Simulation summary

With r2SCAN+D4, we obtain for Sb2AsS2 (space group C2/m, No. 12) (metal: Li, role: anode) an average potential for lithium uptake down to 0.05 V of 1.32 V, a lithium storage capacity with a lower cutoff voltage of 0.05 V of 911 mAh/g and a volumetric change when discharged against lithium to a 0.05 V cut-off of 152 %.
Calculations on Hf3Ni4Ge2Si2 (space group Immm, No. 71) (metal: Li, role: anode) with r²SCAN yield an average potential for lithium uptake down to 0.05 V of 0.20 V, a lithium storage capacity with a lower cutoff voltage of 0.05 V of 207 mAh/g and a volumetric change when discharged against lithium to a 0.05 V cut-off of 79 %.